First-principles data

At the at 0 K, r2SCAN+rVV10 level, laffittite (HgAgAsS3) shows a largest clamped electro-optic coefficient of 11.48 pm/V, a maximum clamped electro-optic figure of merit n³r of 249.2 pm/V and a best-direction ratio of clamped n³r to the dielectric constant along the field of 12.66 pm/V.

At the at 0 K, r2SCAN+rVV10 level, Cs2Te3 (Cmc21) shows a largest clamped electro-optic coefficient of 59.86 pm/V, a maximum clamped electro-optic figure of merit n³r of 1648.5 pm/V and a best-direction ratio of clamped n³r to the dielectric constant along the field of 135.14 pm/V.

According to at 0 K, r2SCAN+rVV10, Tb14Pb3Se24 (C2) has a largest clamped electro-optic coefficient of 0.73 pm/V, a constant-strain EO figure of merit n³r in the most favorable direction of 21.1 pm/V and a maximum clamped EO figure of merit n³r/εr (εr in the field direction) of 0.76 pm/V.

At the at 0 K, r2SCAN level, Zn2MgTe3 (Cc) shows a largest clamped electro-optic coefficient of 3.86 pm/V, a maximum clamped EO figure of merit n³r/εr (εr in the field direction) of 7.20 pm/V and a constant-strain EO figure of merit n³r in the most favorable direction of 67.8 pm/V.

According to at 0 K, r2SCAN, MgZn2S3 (Cc) has a largest clamped electro-optic coefficient of 1.51 pm/V, a maximum clamped EO figure of merit n³r/εr (εr in the field direction) of 2.05 pm/V and a constant-strain EO figure of merit n³r in the most favorable direction of 16.0 pm/V.

At the at 0 K, r2SCAN level, Sn3Ti2O10 (P2_1) shows a largest clamped electro-optic coefficient of 22.18 pm/V, a maximum clamped electro-optic figure of merit n³r of 228.9 pm/V and a best-direction ratio of clamped n³r to the dielectric constant along the field of 5.91 pm/V.

At the at 0 K, r2SCAN level, AlNdCaO4 (I4mm) shows a largest clamped electro-optic coefficient of 3.06 pm/V, a maximum clamped EO figure of merit n³r/εr (εr in the field direction) of 1.52 pm/V and a constant-strain EO figure of merit n³r in the most favorable direction of 24.4 pm/V.

According to at 0 K, r2SCAN+rVV10, zinc-blende AlAs has a largest clamped electro-optic coefficient of 1.08 pm/V, a maximum clamped electro-optic figure of merit n³r of 25.4 pm/V and a best-direction ratio of clamped n³r to the dielectric constant along the field of 2.50 pm/V.

According to at 0 K, r2SCAN+rVV10, AlSiCN (P3m1) has a largest clamped electro-optic coefficient of 1.38 pm/V, a maximum clamped electro-optic figure of merit n³r of 17.0 pm/V and a best-direction ratio of clamped n³r to the dielectric constant along the field of 1.66 pm/V.

According to at 0 K, r2SCAN, BeCdSn2P4 (I-4) has a largest clamped electro-optic coefficient of 2.23 pm/V, a best-direction ratio of clamped n³r to the dielectric constant along the field of 5.86 pm/V and a maximum clamped electro-optic figure of merit n³r of 74.4 pm/V.

At the at 0 K, r2SCAN level, Al2InN3 (Cmc2_1) shows a largest clamped electro-optic coefficient of 2.13 pm/V, a maximum clamped EO figure of merit n³r/εr (εr in the field direction) of 2.28 pm/V and a constant-strain EO figure of merit n³r in the most favorable direction of 25.2 pm/V.

According to at 0 K, r2SCAN+rVV10, chalcopyrite CuGaTe2 (I-42d) has a largest clamped electro-optic coefficient of 7.26 pm/V, a maximum clamped electro-optic figure of merit n³r of 282.8 pm/V and a best-direction ratio of clamped n³r to the dielectric constant along the field of 21.36 pm/V.

According to at 0 K, r2SCAN+rVV10, VNa3O4 (Pmn2_1) has a largest clamped electro-optic coefficient of 0.16 pm/V, a constant-strain EO figure of merit n³r in the most favorable direction of 0.6 pm/V and a maximum clamped EO figure of merit n³r/εr (εr in the field direction) of 0.14 pm/V.

At the at 0 K, r2SCAN+rVV10 level, Hf2SeS5 (Pm) shows a largest clamped electro-optic coefficient of 9.15 pm/V, a maximum clamped electro-optic figure of merit n³r of 231.4 pm/V and a best-direction ratio of clamped n³r to the dielectric constant along the field of 21.55 pm/V.

At the at 0 K, r2SCAN level, Ag2BeSiTe4 (I-4) shows a largest clamped electro-optic coefficient of 5.88 pm/V, a best-direction ratio of clamped n³r to the dielectric constant along the field of 14.78 pm/V and a maximum clamped electro-optic figure of merit n³r of 158.3 pm/V.

At the at 0 K, r2SCAN+rVV10 level, KWSbO6 (Ima2) shows a largest clamped electro-optic coefficient of 12.57 pm/V, a maximum clamped electro-optic figure of merit n³r of 90.7 pm/V and a best-direction ratio of clamped n³r to the dielectric constant along the field of 6.33 pm/V.